First-principles data

Formula  Space group  Case  Theory  Remark  Result
bare β-Si3N4(0001)  -  Zn atom (in C2H5Zn; bonded to C, and to 3 N and Si of the surface) of reacted ZnEt2 (split into C2H5Zn (on N and Si) and C2H5 (on Si)), coverage 0.67 per nm²  HSE06 ΔSCF on r2SCAN+rVV10 geometries  not checked against measurements; the surface is metastable, as it has a lower form; other products may be lower; less sure, as electrons probably drifted into a level that the hole pulls down  core-level Zn 2p3/2 binding-energy shift (relative to Zn bonded to 2 C in gaseous ZnEt2) 0.29 eV
S at the Mo(001)/TiN(001) coincidence interface  -  interfacial solute density of one atom per 0.79 nm², 8:9 surface cells in coincidence at 45°, TiN side strained by -0.7% and -0.7%  r2SCAN  not checked against measurements; an idealized interface, with no sites tried inside the TiN  surface segregation energy E_seg^surf relative to substitution in bulk Mo, solute on the TiN fracture surface (negative if bound) -2.53 eV
the gas-phase dissociative ionization e⁻ + RhH(PF3) → RhH⁺ + PF3 + 2 e⁻  -  -  r2SCAN-D4//ωB97X-D3(BJ)  not checked against measurements  thermochemical threshold E_th(0 K) 10.96 eV
gaseous N2F4  -  name: tetrafluorohydrazine  ωB97M-V//ωB97X-D3(BJ)  -  F 2p character of the added electron's orbital in the dissociated anion 76 %; N 2p character of the added electron's orbital in the dissociated anion 19 %; spatial extent (rms radius) of the excess-electron orbital in the fragmented anion 1.4 Å
hydroxylated rutile SnO2(110), with 4.7 terminal OH and 4.7 bridging OH per nm², after adsorbing 3.1 HCl per nm²  -  1.29 nm² surface cell  r2SCAN+rVV10  from a provisional projection; sensitive to the slab's thickness  mean ICOHP of the intact Sn–O back bonds before modification, for surface Sn bonded to 1 Cl of the added atoms -4.54 eV; ICOHP_avg,after of retained Sn–O back bonds for surface Sn coordinated by 1 added Cl -4.51 eV
4H-SiC  P63mc  vanadium (V, which isn't a vacancy) on Si's site next to interstitial F, 4H polytype, charge +2, Cs symmetry  RPBE at r2SCAN's lattice  -  F–C bond length at the defect 1.467 Å
Y(EtCp)3 adsorbed on bare Cu(111)  -  coverage 0.67 per nm², intact  vdW-DF2  the same calculation in r2SCAN+rVV10 missed its lab check  binding energy to the surface (negative if bound) -0.85 eV
bare (-111) surface of the monoclinic polymorph of HfO2  -  ordered monolayer of the carboxylic acid C19H38O2 (R-COOH → RCOO* + H*, R = octadecyl, H* on a surface anion), 1-molecule cell, 2.29 molecules/nm²  BEEF-vdW on rev-vdW-DF2 geometries  this kind of calculation missed its lab check; such changes were mostly too negative  WF shift vs. uncoated substrate (flat-band vacuum-level step) -1.35 eV